With PBEsol on HSE06 geometries, we obtain for a F substitutional on O neighboring a Hf substitutional on La in A-type La₂O₃ (charge -1, spin 1/2, on the O site with 6 La at a mean 2.73 Å, about C1 symmetry, nucleus: La with 7 O at 2.39 to 2.99 Å, 3.75 Å from the atom with the most spin) (remark: the cell is far too small for this state; the isotropic part lacks core polarization) a ¹³⁹La isotropic hyperfine coupling constant of 22.5 MHz and a ¹³⁹La dipolar hyperfine term A_dip (A∥ = A_iso + 2A_dip) of 8.72 MHz.